loss of one H atom from adsorbed C2H6 to the Ru(0001) surface, leaving C2H5* and H* by harmonic transition-state theory on rev-vdW-DF2 (remark: this method missed its lab check on barriers) → log10 of the rate constant of the forward reaction in s⁻¹ at 200 °C 7.2, log10 of the rate constant of the forward reaction in s⁻¹ at 300 °C 8.1, log10 of the rate constant of the forward reaction in s⁻¹ at 400 °C 8.7, lg(k_rev/s⁻¹) at 300 °C, site-normalised, unit coverages 5.8, log10 of the reactive sticking probability at 300 °C -3.9